Calculated properties

Formula	Symmetry	Theory	Density of states at the Fermi level with spin-orbit coupling [per eV per atom]
Ir4MgSnZn2	P4/mmm, no. 123	r2SCAN meta-GGA	0.26